First-principles data

According to DFT (r2SCAN), Sr2Y2Cu2O7 (space group Ima2) has a formation energy from the elements of -2.61 eV per atom.
According to r2SCAN+rVV10, tetragonal BiMnK (space group P4/nmm) has a formation energy from the elements of -0.40 eV per atom.
According to DFT (r2SCAN), hexagonal ZnBaOSe (space group P6_3mc) has a formation energy from the elements of -1.97 eV per atom.
According to r2SCAN+rVV10, Cs2NaTaSe4 (space group Fddd) has a formation energy from the elements of -1.30 eV per atom.